Calculated properties

formula, symmetry, method, compression modulus [GPa]
Cu6 Ni1 Zn1, P4/mmm, DFT (r2SCAN), 165